- VSiC2 (P3m1, no. 156): LDA DOS near E_F (about ±0.2 eV) 0.455 states/eV per atom
- NiAs-type RhTe: PBEsol DOS near E_F (about ±0.2 eV) 0.611 states/eV per atom, polycrystalline shear modulus in the Voigt-Reuss-Hill approximation 39.52 GPa, Hill Young's modulus E_H 108.7 GPa, second-order elastic constant C11 195.9 GPa, second-order elastic constant C12 127.1 GPa, second-order elastic constant C13 106.5 GPa
- intermetallic Ti2Ru4RhAl3 (P4mm, no. 99), -1.5% biaxial strain in the (110) plane: SCAN DOS near E_F (about ±0.2 eV) 0.451 states/eV per atom
- SiC (P-6m2, no. 187): PBE DOS near E_F (about ±0.2 eV) 0.291 states/eV per atom, average v_F 10.75 10⁵ m/s, total-energy difference E − E_P63mc 1308 meV atom⁻¹
- ordered Ta0.5Nb0.5MoAs2 (Pm, no. 6), -3.6% biaxial strain in the (001) plane, other dimensions held: PBEsol DOS near E_F (about ±0.2 eV) 0.539 states/eV per atom
- D0a AlCu3: r2SCAN DOS near E_F (about ±0.2 eV) 0.307 states/eV per atom
- Cu3PAs (P-6m2, no. 187), at 8 GPa: PBE DOS near E_F (about ±0.2 eV) 0.710 states/eV per atom
- zirconium tungsten selenide ZrWSe4 (P2/m, no. 10): LDA DOS near E_F (about ±0.2 eV) 0.526 states/eV per atom
- η-Hf3N2, +1% uniaxial strain along [0001]: PBEsol DOS near E_F (about ±0.2 eV) 0.330 states/eV per atom
- NiAs-type CuSn (P63/mmc): LAK DOS near E_F (about ±0.2 eV) 0.313 states/eV per atom, average v_F 11.51 10⁵ m/s
- Ga3PAsSb (P3m1, no. 156), +0.75% biaxial strain in the (0001) plane: r2SCAN DOS near E_F (about ±0.2 eV) 0.014 states/eV per atom
- ordered Hg0.5Zn0.5Te (R-3m, no. 166): PBE DOS near E_F (about ±0.2 eV) 0.591 states/eV per atom, average v_F 6.073 10⁵ m/s